Simulation summary

With r2SCAN + SOC, we obtain for electrons in the conduction band of monoclinic barium pentatitanate [P2_1/c] a highest power factor over relaxation time (300 K) of 5.4 ×10¹⁰ W/(m K² s), a highest power factor over relaxation time (600 K) of 7.7 ×10¹⁰ W/(m K² s) and a highest power factor over relaxation time (900 K) of 8.0 ×10¹⁰ W/(m K² s).